First-principles data

According to RPBE//r²SCAN+rVV10, the reaction N-H* + VO(OiPr)3 → N-VO(OiPr)2* + iPrOH (first ligand exchange) on β-Si<sub>3</sub>N<sub>4</sub>(0001), surface coverage 6.0 NH<sub>2</sub> nm⁻² and 6.0 NH nm⁻² (1.50 nm² surface cell) (remark: r2SCAN+rVV10 missed its lab check on barriers) has a surface reaction barrier from the adsorbed reactant, E<sub>act</sub> of 1.72 eV, a ΔE<sub>TS</sub> with reactants at infinite separation as reference of 2.05 eV, a reverse reaction barrier relative to the adsorbed product state of 1.22 eV and an E<sub>a</sub>,overall incl. desorption (largest energy increase from any state to a later one) of 2.05 eV.
At the rev-vdW-DF2//r²SCAN+rVV10 level, the etch step (*O)3Si(CH3) + HF(g) + NH3(g) → (*O)3SiF + CH4(g) + NH3(g) (HF replacing CH3, with NH3 as the proton's relay) on α-cristobalite SiO<sub>2</sub>(101) with 4.9 Si-CH<sub>3</sub> per 100 Å² (1.63 nm² surface cell) (remark: r2SCAN+rVV10 missed its lab check on barriers) shows an E(TS) − E(adsorbed reactants) of 1.54 eV, a saddle-point energy relative to the separated-reactant asymptote of 0.60 eV and an activation energy of the reverse reaction starting from the adsorbed products of 2.48 eV.
At the RPBE//r²SCAN+rVV10 level, the etch step (*Si)2(*SiF)SiF + H2O(g) → (*Si)2SiF(OH) + *SiHF (H2O breaking the Si-Si dimer bond) on (2×1) Si(100) with one fluorine atom chemisorbed on each atom of the surface dimers (1.18 nm² surface cell) (remark: r2SCAN+rVV10 missed its lab check on barriers) shows an E(TS) − E(adsorbed reactants) of 1.23 eV.
According to rev-vdW-DF2//r²SCAN+rVV10, the reaction GeCl2(g) + Cl* → GeCl3* (insertion in a surface bond) at a surface Ge atom on Cl-terminated Ge(001)-(2×1) (2.56 nm² surface cell) (remark: not checked against measurements) has a surface reaction barrier from the adsorbed reactant, E<sub>act</sub> of 0.53 eV, a ΔE<sub>TS</sub> with reactants at infinite separation as reference of 0.24 eV, a reverse barrier of 0.72 eV and an energetic span δE, max(E<sub>j</sub> − E<sub>i</sub>) with state j after state i of 0.53 eV.
According to r²SCAN+rVV10, the reaction O-H* + (O)2Zr(NMe2)2* → (O)3Zr(NMe2)* + HNMe2 (later ligand exchange; following O-H* + Zr(NMe2)4 → O-Zr(NMe2)3* + HNMe2 and then O-H* + O-Zr(NMe2)3* → (O)2Zr(NMe2)2* + HNMe2; the grafted Zr is bonded to three O of the surface) on hydroxylated m-HfO<sub>2</sub>(001) with 7.6 bridging OH per nm² (1.06 nm² supercell) (remark: this method missed its lab check on barriers; may be largely strain) has an activation energy of 0.81 eV, a reverse barrier height measured from the adsorbed product state of 1.14 eV and an overall ΔE‡ including the desorption step (greatest rise from any state to any that follows it) of 1.20 eV.
According to RPBE//r²SCAN+rVV10, the etch step (*Si)SiCl3 + HCl(g) → *SiH + SiCl4(g) (HCl breaking the last Si-Si back bond; once the site has reacted with 2 HCl) on dimerized Si<sub>0.5</sub>Ge<sub>0.5</sub>(100)-(2×1) with all dimer atoms singly capped by chlorine (starting coordination of the Si site: 3 Cl at 2.04, 2.04, 2.04 Å + 1 Si at 2.38 Å, scissile bond 2.38 Å, A<sub>cell</sub> = 1.22 nm²) (remark: r2SCAN+rVV10 missed its lab check on barriers; a higher saddle may lie on the way; a lower path may exist; includes the strain of a crowded layer; one random arrangement of the alloy) has an E(TS) − E(adsorbed reactants) of 2.20 eV, a saddle-point energy relative to the separated-reactant asymptote of 2.27 eV and an effective activation energy E<sub>a</sub>,eff (largest rise from any state to any subsequent state, desorption included) of 2.27 eV.